First-principles data

Task: estimate the r²SCAN result for trigonal Fe2Ni [P-3m1].
Answer: Fermi-level DOS projected onto Fe 3d orbitals (per eV per Fe atom) 0.84 and Fermi-level DOS projected onto Ni 3d orbitals (per eV per Ni atom) 0.84

Task: estimate the r²SCAN result for tetragonal TiAgAl2 [P4/mmm].
Answer: Fermi-level DOS projected onto Ti 3d orbitals (per eV per Ti atom) 1.22, Fermi-level DOS projected onto Ag 4d orbitals (per eV per Ag atom) 0.081 and Fermi-level DOS projected onto Al 3p orbitals (per eV per Al atom) 0.18

Q: What does r²SCAN give for monoclinic Sr3Ag2Ge4 [C2/m]?
A: The Fermi-level DOS projected onto Sr 4d orbitals (per eV per Sr atom) is 0.48, the Fermi-level DOS projected onto Ag 4d orbitals (per eV per Ag atom) is 0.073, the Fermi-level DOS projected onto Ge 4s orbitals (per eV per Ge atom) is 0.023 and the Fermi-level DOS projected onto Ge 4p orbitals (per eV per Ge atom) is 0.48.

Task: estimate the r²SCAN result for tetragonal YRh2Sn [I4/mmm].
Answer: Fermi-level DOS projected onto Y 4d orbitals (per eV per Y atom) 0.27, Fermi-level DOS projected onto Rh 4d orbitals (per eV per Rh atom) 0.34, Fermi-level DOS projected onto Sn 5s orbitals (per eV per Sn atom) 0.018 and Fermi-level DOS projected onto Sn 5p orbitals (per eV per Sn atom) 0.30